Computed values

crystal & symmetry & system & method & remark & result \\
\hline
Pd₄LaSb(110) slab & Cmmm, No. 65 & terminated by half a plane of PdSb, with Pd beneath & r2SCAN meta-GGA & - & outward displacement of the outermost Sb atoms relative to the slab centre 0.04 Å; outward displacement of the outermost Pd atoms relative to the slab centre -0.42 Å \\
AlGaCu₂Te₄(101) slab & I-4, No. 82 & Cu-terminated, with Te, Cu, Te and Ga beneath, from the bulk band edges & r2SCAN+rVV10 & - & ionisation energy 4.81 eV \\
AlSb₀.₃₆₄P₀.₆₃₆ & F-43m, No. 216 & random solid solution & r2SCAN+rVV10 & - & average Al–Sb nearest-neighbor distance 2.61 Å; average Al–P nearest-neighbor distance 2.40 Å \\
aluminium tantalate & C2/m, No. 12 & interstitial O & r2SCAN with HSE06 band edges & further charges may be stable & photoluminescence linewidth at room temperature for recombination of a valence-band hole with the defect in charge state -2 0.69 eV \\
Nd₂GeO₅ & P2₁/c, No. 14 & - & r2SCAN meta-GGA & 4f levels left out & calculated energy gap 4.64 eV \\
tetragonal zirconium oxysulfide(001) slab & P4/nmm, No. 129 & S-terminated, with Zr beneath, from the bulk band edges & HSE06 hybrid DFT & - & ionisation energy 7.19 eV \\
tungstenite (tungsten disulphide) & P6₃/mmc, No. 194 & vacancy–Cl complex (V_W–Cl_S) & HSE06 hybrid DFT & Cl_S–v_W(-3) may not be converged; at or just beyond a band edge in HSE06 & E(3-/2-) - E_VBM 1.52 eV; E_CBM - E(3-/2-) -0.01 eV \\
MgBi2 & Cmcm & - & r2SCAN+rVV10 & - & Mg–Bi nearest-neighbor distance 3.11 Å \\
Ni₃Ta₂S₈(110) slab & Pbam, No. 55 & Ni-terminated, with S, S and Ta beneath & r2SCAN meta-GGA & - & E_surf 0.20 J m-2 \\
Nb₁.₅Bi₀.₅O₅ & C2/c, No. 15 & random solid solution & r2SCAN meta-GGA & - & average Nb–O nearest-neighbor distance 2.01 Å; average Bi–O nearest-neighbor distance 2.10 Å \\
scheelite-type calcium tungsten oxide(112) slab & - & O-terminated, with O beneath & r2SCAN meta-GGA & - & E_surf 0.67 J m-2 \\
Cd₀.₃₆₄Mg₀.₆₃₆Se & P6₃mc, No. 186 & random solid solution & HSE06 hybrid DFT & - & calculated band gap with SOC 2.69 eV; calculated band gap bowing parameter 0.51 eV \\